Computed values

Compound  Case  Theory  Remark  Solute binding energy relative to a substitutional site in bulk Ag, negative if bound [eV]
tellurium at the Σ5 (210)[001] symmetric tilt grain boundary in fcc silver  replacing the least crowded silver atom, one solute atom for every 0.75 nm²  r2SCAN meta-GGA  this method missed its lab check  -0.60